First-principles data

CaMg6Y (P4/mmm), Zn substituting for Mg (site 1 of 2), 1 in 24; r²SCAN; DOS within ~0.4 eV of E_F 0.680 states/eV per atom
Ni₂Pt₂TiSi₃ (P2, #3); HSE03; DOS within ~0.4 eV of E_F 0.375 states/eV per atom